Calculated properties

r2SCAN gives CuPtNi3 (C2/m) a plasma frequency of 4.21 eV, a rms Fermi velocity of 3.06 ×10⁵ m/s, a resistivity times mean free path of 10.9 ×10⁻¹⁶ Ω m², a lowest plasma frequency of 3.84 eV, a highest plasma frequency of 4.44 eV and a resistivity times mean free path along best axis of 10.2 ×10⁻¹⁶ Ω m². r2SCAN predicts that ZnPdRhZr (I-4m2) has a plasma frequency of 4.74 eV, a rms Fermi velocity of 6.48 ×10⁵ m/s, a resistivity times mean free path of 14.5 ×10⁻¹⁶ Ω m², a lowest plasma frequency of 2.84 eV, a highest plasma frequency of 7.15 eV and a resistivity times mean free path along best axis of 6.27 ×10⁻¹⁶ Ω m².